Computed values

* eitelite Na2Mg(CO3)2: hybrid DFT (HSE06) decomposition energy per CO2 released 1.21 eV per molecule